At the r2SCAN-D4//ωB97X-D3(BJ) level, the gas-phase dissociative ionization e⁻ + SiEt(OMe)3 → Si(OMe)3 + C2H5⁺ + 2 e⁻ (remark: not checked against measurements) shows a thermochemical onset at 0 K of 11.87 eV.
At the DLPNO-CCSD(T)/CBS//B3LYP-D4 plus ωB97M-V/SMD solvation level, the breaking of the silicon-silicon bond in SiH2(OH)-SiH2SiH3 (a molecular model of silicon) by HF under aqueous conditions (3 additional explicit water molecules, 1 M etchant, associative mechanism) (remark: this method missed its lab check; in ωB97M-V/SMD it lies below a neighboring minimum, so is no barrier from that side) shows a relative Gibbs energy of the third transition state (hydrogen transfer, 25 °C, separated reactants = 0) of 63.1 kJ mol⁻¹.
At the HSE06+rVV10 on r2SCAN+rVV10 geometries level, one Na atom on free-standing pristine monolayer 1H-MoS2 (remark: not checked against measurements) shows an energy barrier for passing through the monolayer from the landing site of 7.90 eV.
At the RPBE//rev-vdW-DF2 level, SiH4(a) + F(a) → SiH3(a) + HF(a) on NbSi2(10-12) (Si-terminated) shows a ΔE‡ from the separately adsorbed reactants of 1.48 eV.
According to RPBE//r2SCAN+rVV10, the reaction Ru(acac)2(CO)2 → Ru(acac)2(CO)* + CO* (Ru(acac)2(CO)2 = bis(acetylacetonato)dicarbonylruthenium) on pristine Ru(0001) (surface cell area 1.57 nm²) (remark: not checked against measurements) has an adsorbed-product state energy with respect to the isolated reactants (with annealing of the surface) of 0.06 eV.
At the ωB97M-V/SMD//B3LYP-D4 level, the aqueous cleavage of the Ge-O bond of Ge(OH)3-OGe(OH)3 (a cluster model of GeO2) by Cl⁻ (3 further explicit waters, etchant at 1 mol/L, associative path) (remark: this method missed its lab check) shows a gas-phase electronic contribution to the activation free energy at 25 °C of 83.7 kJ mol⁻¹, a ΔΔG‡_solv (continuum model, 25 °C) of -7.3 kJ mol⁻¹, a ΔZPE‡ at 25 °C of -3.4 kJ mol⁻¹, a thermal enthalpy term ΔH‡_therm of the Gibbs energy of activation at 25 °C of -0.3 kJ mol⁻¹ and a −TΔS‡ at 25 °C of -1.3 kJ mol⁻¹.
At the r2SCAN+rVV10 level, polar orthorhombic (space group No. 29) Hf0.5Zr0.5O2 co-substituted with Gd (12.5% of cation sites) and Ge (6.25% of cation sites) plus compensating O-site vacancies (3.12% of O sites) (fully relaxed, one Hf13Zr13Gd4Ge2O62 SQS, uniform switching through the tetragonal P4_2/nmc structure) (remark: not checked against measurements; the tetragonal structure is distorted; the reversed state isn't stable) shows an energy barrier to the tetragonal phase of 11.5 meV per formula unit.
At the B2GP-PLYP-D3(BJ)//ωB97X-D3(BJ) level, the gas-phase dissociative electron attachment e⁻ + TaF5(SMe2) → TaF4(SMe2)⁻ (as loosely held pieces) + F (remark: not checked against measurements) shows a thermochemical onset at 0 K of 4.88 eV.